According to r2SCAN, a KYTe2(0001) slab in R-3m has a surface energy of 0.42 J/m². At the r2SCAN level, a MgHf2N3(10-13) slab in P-3m1 shows a surface energy of 1.64 J/m².